PBE+D3(BJ) gives a 2D form of PbI2 an ionisation energy of 6.31 eV. HSE06+D3(BJ) predicts that a 2D form of InGaSSe (parallel-stacked bilayer with Se in the hollow position) (remark: doubtful) has an ionisation energy of 6.64 eV. DFT-LDA predicts that a sheet of PtSSe (two layers, parallel, Se over Se) (remark: doubtful) has an ionisation energy of 5.90 eV. HSE03 gives a 2D form of SnZnSe2 (bilayer, 0° twist, Se atop Se) (remark: doubtful) an ionisation energy of 6.60 eV.